DFT results

We ran r²SCAN+rVV10 on an unsupported (0001) slab of corundum-type α-Al2O3 (space group R-3c) containing 7 cation layers (Miller indices for a 4.8 × 4.8 × 13.0 Å cell, 2×2 supercell, unpassivated, 2 Ca_Al + 1 V_O per 78 Å² cell, dopants in the subsurface cation layer) (remark: not checked against measurements) and found that its mean Δ bond vector, doped vs undoped, in cation layer 7 from the dopant-side face is 0.00 Å.